DFT results

With r2SCAN on r2SCAN+rVV10 geometries, we obtain for substitutional Gd on the Al site at the 180° domain wall lying in the (11-20) plane of wurtzite AlN (inversion boundary with armchair structure, defects carrying charge 0, one in each 107 Å² of the wall plane) (remark: not checked against measurements) a binding energy of the defect to the domain wall, positive for attraction of 0.037 eV and a magnitude of the defect energy difference between the two domains of 0.000 eV.